Computed values

monoclinic TeSe3O8 (space group C2, No. 5) | DFT-PBEsol | mean electron mass: 0.90 electron masses
tetragonal Zr5SnSi2 (space group I4/mcm, No. 140) | DFT (r2SCAN) | density: 6.435 g/cm³ | mean distance to the nearest neighbour: 2.748 Å | lattice constant a: 7.116 Å | lattice constant c: 12.86 Å | mean distance from the Zr site to its first shell of neighbours: 3.016 Å